At the WC level, Mo2AlKO8(10-10) surface in P-3m1, No. 164 (9.7 Å thin film) shows an electron affinity of 5.88 eV.
According to PBEsol, ordered Ga0.5Al0.5As(010) surface in Cm, No. 8 (10.0 Å thin film) has an IP of 5.31 eV.
According to HSE03, ordered Hf0.5Ti0.5O2(100) surface in I-4m2, No. 119 (5.8 Å thin film) has a calculated minimum direct band gap of 4.095 eV.
At the MACE-MPA-0+D3(BJ) (machine-learned potential) level, MgBr2 in C2/m, No. 12 shows a mean atomic volume of 26.2 A^3/atom.